crystal, symmetry, system, theory, remark, surface energy [J/m²], lab value
wurtzite AlN (10-10), "P63mc, No. 186", 8.1 Å thick layer, DFT (PBEsol), doubtful: it includes the strain energy of another functional's geometry, 2.25, -
α-Zr (0001), -, 10.2 Å thick layer, ADP (force field), -, 0.89, "Zr (α (hcp), P63/mmc): mean surface energy 1.9 J/m²"
In (10-10), "P63/mmc, No. 194", 8.6 Å thick layer, PET-OMat-S (machine-learned potential), -, 0.24, In (I4/mmm): mean surface energy 0.63 J/m² (generally measured just below melting point)
AlCo (11-20), "P-6m2, No. 187", 8.1 Å thick layer, DFT (PBEsol), -, 2.21, -
SnPbSi4Ge6 (010), "Cm, No. 8", 12.2 Å thick layer, r2SCAN meta-GGA, doubtful: it includes the strain energy of another functional's geometry, 1.19, -
MoP (11-20), "P-6m2, No. 187", 9.6 Å thick layer, DFT (PBE), doubtful: it includes the strain energy of another functional's geometry, 2.46, -
Hf2CoCuGe2 (11-20), "R3m, No. 160", 4.1 Å thick layer, DFT (PBEsol), -, 2.06, -
Hf2ZrCN2, I4mm, "(110) surface, 6.8 Å film", DFT (PBEsol), -, 1.75, -